Calculated properties

otherwise H-covered Si(001)-2×1 with rebonded SB steps, reaction SiH2Cl2(g) → SiH2Cl* + Cl* (dissociative adsorption) at two neighbouring rebonded atoms at a step's foot (bare Si and bare Si), 4.73 nm² cell | r²SCAN+rVV10 | TS distance between the two Si atoms that become bonded 2.98 Å | d(Cl–Si) at the TS (bond formed) 2.38 Å | transition-state interatomic distance of the Si–Cl bond broken in the reaction 2.18 Å | lower limit of the transition-state imaginary frequency 49 cm^-1